* amorphous In-Ga-Zn-O (In:Ga:Zn = 5:1:6), In atom (bonded to 5 O; 3.97 Å from the defect) at interstitial H (charge -1; as a hydroxyl; nearest metals Zn at 2.4 Å, Zn at 2.4 Å, In at 2.6 Å, In at 2.7 Å and Ga at 3.1 Å): r2SCAN meta-GGA (remark: such values missed their lab check, which had only other elements; a learned potential made the glass; it may ionize in a larger cell; metals trap two of the electrons, and in HSE06 such forms are almost never as stable as charge +1) ¹¹⁵In quadrupole coupling C_Q (eQV_zz/h) 269 MHz, η_Q 0.70
* gaseous RhH(SiCl3)(EtCp): ωB97X-D3(BJ) dipole moment 3.74 D